DFT results

When Zn₃MoN₄ (Pmn2₁) is calculated with r²SCANh, the ΔEf is -0.4 eV per atom.

We ran DD-r²SCANH with spin-orbit coupling on Mg₂RuH₆ (Fm3̄m) and found that its DD-r2SCANH minimum direct gap minus fundamental gap is 0.00 eV.